Computed values

Calculations on interstitial C near the interface between nitrided SiO2 and the polar faces of 4H-SiC (0.4 Å into the 4H-SiC from interface 1, the Si face, (0001), of 4H-SiC against nitrided SiO2, bonded to 4 Si at charge +2, bonded to 4 Si at charge -2) with TASK (remark: one site in one model; shallow levels aren't counted; the defect moves or rebonds away from this site; a charge may be bound only by the small cell; its depth differs with its charge) yield a stable charge state at the VBM of 4H-SiC of 2 e and a stable charge q for a Fermi energy at the 4H-SiC conduction-band edge of -2 e.